With LAK on r²SCAN geometries, we obtain for InGaZnO4 (R3m) with W on 4% of the Ga sites (4.9×10²⁰ cm⁻³) (crystal with Ga and Zn in separate layers, periodic array of neutral dopants, at the undoped r2SCAN lattice, site symmetry 3m, no spin-orbit coupling) (remark: not checked against measurements; another form is close in energy, and other methods may prefer it) a mean energy of the second-lowest minority-spin W d level in the conduction band (above the valence band edge) of 4.90 eV, a bottom of the second-lowest minority-spin W d level in the conduction band (above the valence band edge) of 4.83 eV, a top of the second-lowest minority-spin W d level in the conduction band (above the valence band edge) of 4.97 eV, a filling of the second-lowest minority-spin W d level in the conduction band of 0.0 % and a share on W of the second-lowest minority-spin W d level in the conduction band of 62 %.